According to r2SCAN meta-GGA, Pt4TiK3 (space group I-43m, cubic) has a mean atomic volume of 25.9 Å^3/atom.
According to r2SCAN+D4, HgC2H6 (space group P21/c, monoclinic) has a mean atomic volume of 10.9 Å^3/atom.
At the r2SCAN meta-GGA level, SrCm2HfO6 (space group P21, monoclinic) shows a mean atomic volume of 14.7 Å^3/atom.
At the DFT (PBE) level, MnCuCs2S4 (space group I-4, tetragonal) shows a mean atomic volume of 28.2 Å^3/atom.